{"compound": "B₄N₃As", "space_group": "Imm2, orthorhombic", "method": "LDA", "calculated direct band gap [eV]": 0.633}
{"compound": "InGa₂Al₃As₆ (indium gallium aluminum arsenide)", "space_group": "Pm, monoclinic", "method": "PBEsol", "calculated direct band gap [eV]": 0.730}
{"compound": "HgAs₂O₆", "space_group": "P-31m, trigonal", "system": "biaxially strained by +1.5% in the (0001) plane", "method": "HSE06@PBE", "calculated direct band gap [eV]": 3.045}
{"compound": "In₄Ga₄SSe₇", "space_group": "P3m1, trigonal", "system": "biaxially strained by +1.5% in the (0001) plane", "method": "r²SCAN+D3(BJ)", "calculated direct band gap [eV]": 0.689}
{"compound": "GeTiO3", "space_group": "Pm-3m", "method": "r2SCAN", "calculated direct band gap [eV]": 2.462}
{"compound": "titanium orthosilicate", "space_group": "Cmmm, orthorhombic", "method": "r2SCAN", "calculated direct band gap [eV]": 1.552}
{"compound": "K₃ZnH₅ (potassium zinc hydride)", "space_group": "I4/mcm, tetragonal", "system": "biaxially strained by -1.5% in the (001) plane", "method": "PBEsol", "calculated direct band gap [eV]": 3.566}
{"compound": "Sb₄N₃F₃", "space_group": "C2/m, monoclinic", "method": "PBEsol", "calculated direct band gap [eV]": 0.269}
{"compound": "trizinc tellurate", "space_group": "R3, rhombohedral", "system": "-3.6% biaxial (0001) strain at constant perpendicular cell length", "method": "HSE06@PBE", "calculated direct band gap [eV]": 3.540}
{"compound": "HgZnS2", "space_group": "P63mc", "method": "HSE06@PBE", "calculated direct band gap [eV]": 1.365}
{"compound": "Ge2PBr", "system": "sheet, +2% biaxial strain in its plane", "method": "HSE03", "calculated direct band gap [eV]": 1.573}
{"compound": "WSeTe", "space_group": "P3m1, trigonal", "method": "HSE06@PBE", "calculated direct band gap [eV]": 1.088}